According to DFT (r2SCAN), substitutional Nb on the Al site at the Σ3 (111)[1-10] symmetric tilt grain boundary of CsCl-type RhAl (solute at the most compressed Al site of the GB, 1 atom per 0.61 nm²) (remark: not checked against measurements) has an energy change on moving the solute from a substitutional site in bulk RhAl to the segregation site of -0.42 eV.